First-principles data

formula, symmetry, case, method, remark, result
surface reaction HCOOH_ads → CHOH_ads + O_ads on single-crystal Ir(211), -, -, rev-vdW-DF2, -, "breaking O-C bond distance at the TS 1.90 Å; abs(ν_imag) at the TS, rigid slab 344 1/cm; net atomic Bader charges summed over the adsorbate in the transition state -0.53 e; ΔZPE‡ (forward) -0.04 eV"
aqueous oxidation of the Si-H bond of Si(OSiH3)3-H (a cluster model of silicon's native oxide) by H2O2 with F⁻, -, "1 mol dm⁻³ preassociated etchant, 3 further water molecules treated explicitly, oxidation in more than one elementary step", ωB97M-V/C-PCM//B3LYP-D4, "this method missed its lab check; probably too high, as this functional overestimates saddles with a long O-O bond", "Gibbs energy of the second transition state relative to the separated reactants (H-O forms, Si-H breaks, O-O breaks and 2 H transfers, 25 °C) 111.2 kJ/mol"
gas-phase reaction SiCl3(NHiPr) → SiHCl3 + HN=CMe2, -, -, ωB97M-V//PBE0-D3(BJ), not checked against measurements, one-step enthalpy of the transition state relative to the reactants at 298 K 278.8 kJ/mol; single-step Gibbs free energy barrier at 298 K and 1 bar 282 kJ/mol; single-step Gibbs free energy barrier at 500 K and 1 bar 284 kJ/mol; single-step Gibbs free energy barrier at 700 K and 1 bar 286 kJ/mol
the reaction cyclo[C(CH3)CH2CH2CH2CHCH]* → cyclo[C(CH3)CH2CH2CHCHCH]* + H* on Mo(110), -, -, optB88-vdW//rev-vdW-DF2, the same calculation in rev-vdW-DF2 missed its lab check, activation energy from the adsorbed reactant 0.30 eV
tungsten trioxide, P2₁/c, Si_W center, HSE06 hybrid DFT, this charge state isn't settled, minimum Si–O interatomic distance in charge state +2 1.60 Å; Si dopant offset from the lattice site at q = +2 0.84 Å; minimum Si–O interatomic distance in charge state -2 1.68 Å; Si dopant offset from the lattice site at q = -2 0.03 Å
alpha-germanium selenide, -, F_Se center, r2SCAN+rVV10 with HSE06 band edges, this method missed its lab check, most positive thermodynamically stable charge state 1 e; lowest stable defect charge state -1 e
coherent rutile TiO₂/SnO₂ multilayer with periodic (100) stacking, -, "3/1 cation-plane sequence, zero-stress P2 structure, undistorted rutile reference frame", DFT (PBEsol), not checked against measurements; functionals disagree on whether it's polar; undoped rutile TiO2 comes out much too soft, average Ti polar off-centering along a 0.000 Å; mean polar displacement Δ_Ti along b 0.000 Å; average polar shift of Ti in the c direction 0.105 Å
clean (0001) facet of Ru, -, "reaction Ru(PhEt)(Et-chd) → Ru(PhEt)* + Et-chd* (Ru(PhEt)(Et-chd) = (1-ethyl-1,4-cyclohexadiene)(ethylbenzene)ruthenium) at a full inhibitor layer of ethanol (bound by EtOH → C2H5O* + ½ H2; 5.7 per nm²), less one molecule per cell,, cell footprint 1.57 nm²", optB88-vdW//r2SCAN+rVV10, "not checked against measurements; the inhibitors move aside, over an unknown barrier", E(adsorbed products) − E(separated reactants) 0.50 eV
one Ta adatom on free-standing monolayer h-BN with a four-atom hole (one N and its three neighbours) whose 6 rim atoms are replaced by O, -, -, HSE06+rVV10 on r2SCAN+rVV10 geometries, not checked against measurements, "ΔE‡ for passage through the sheet, relative to the landing site 0.55 eV; energy barrier for passing through the monolayer from its lowest-energy site 0.62 eV"
polar orthorhombic (Pca21) Hf0.5Zr0.5O2 with Mg on 3.12% of the cation sites and W on 3.12% of the cation sites, -, "stress-free, one quasi-random Hf15Zr15MgWO64 cell, single domain, axis 1 the long one and 3 along the polarization as counted from fluorite", DFT (PBEsol), not checked against measurements, "d33 piezoelectric coefficient -2.2 pm/V; d31 piezoelectric coefficient -4.0 pm/V; d32 piezoelectric coefficient -2.2 pm/V; d15 piezoelectric coefficient -3.7 pm/V; d24 piezoelectric coefficient 8.5 pm/V; effective d33,f of a film clamped by its substrate, along c -4.10 pm/V"
coherent rutile TiO₂/SiO₂ multilayer with periodic (100) stacking, -, "2 and 2 cation planes in turn, stress-free, space group Pmn21, the ideal rutile cell's axes", r2SCAN+rVV10, not checked against measurements; undoped rutile TiO2 comes out much too soft, "average Ti polar off-centering along a 0.000 Å; mean polar displacement Δ_Ti along b 0.034 Å; average polar shift of Ti in the c direction 0.000 Å; ionic polarisation (point-charge model, formal valences) 5.7 μC/cm2"
amorphous indium gallium zinc oxide with an atomic ratio of In:Ga:Zn = 2:1:2, -, "O atom (bonded to 1 In and 3 Zn; 3.27 Å from the defect) at an O vacancy (charge 0; the missing O was bonded to 1 In, 1 Ga and 2 Zn; nearest metals Zn at 1.6 Å, Ga at 1.8 Å, Zn at 1.8 Å, In at 2.9 Å and Zn at 3.4 Å)", HSE06 on r2SCAN geometries, such values missed their lab check; a learned potential made the glass, nuclear quadrupole coupling constant C_Q of ¹⁷O -1.94 MHz
uncovered (110) face of tungsten, -, "surface W atom (bonded to 10 W, and to Al of the adsorbate; level with the adsorbate-free surface's top heavy atom; W-W 2.69 to 3.19 Å, W-adsorbate Al 3.19 Å) beside the adsorbed product of the step AlMe3 → AlMe2* + Me*, surface concentration Γ = 0.88 nm⁻²", PBEsol ΔSCF on r2SCAN+rVV10 geometries, "its lab check passed, but had no case like this; the product may have lower forms", "W 4f7/2 BE (vs. EF, one-point calibration to experiment) 31.25 eV; tungsten 4f7/2 core-electron binding energy shift (ΔCEBE) from the same level in the substrate -0.14 eV"
amorphous indium gallium oxide with an atomic In:Ga ratio of 1:1, -, "O atom (bonded to 1 In and 2 Ga; 3.76 Å from the defect) at interstitial H (charge -1; as a hydroxyl; nearest metals Ga at 2.4 Å, Ga at 2.5 Å, In at 2.7 Å, In at 2.7 Å and Ga at 2.7 Å)", r2SCAN meta-GGA, "such values missed their lab check; a learned potential made the glass; metals trap two of the electrons, and in HSE06 such forms are almost never as stable as charge +1; includes a lasting rearrangement of the glass", nuclear quadrupole coupling constant C_Q of ¹⁷O 6.43 MHz; EFG tensor asymmetry 0.34
gas-phase dissociative electron attachment e⁻ + GeMe3(SiMe3) → GeMe2(SiMe3)⁻ + CH3, -, -, ωB97M-V//ωB97X-D3(BJ), not checked against measurements, thermochemical threshold at 0 K 1.91 eV
alpha-cristobalite SiO₂ (101) surface carrying 4.9 × 10¹⁴ single silanols/cm², -, "band of the Si-O stretch of O bonded to Hf and Si (mixed with the Hf-O stretch of O bonded to Hf and Si; one mode per cell) at the reacting site before the step O-HfCl3* + N2H4 → O-HfCl2(NHNH2)* + HCl (earlier: HfCl4 binds at O-H and loses Cl as HCl), cell covering 1.6 square nanometres", r2SCAN+rVV10, not checked against measurements, IR intensity per cell with the field normal to the surface 350 km/mol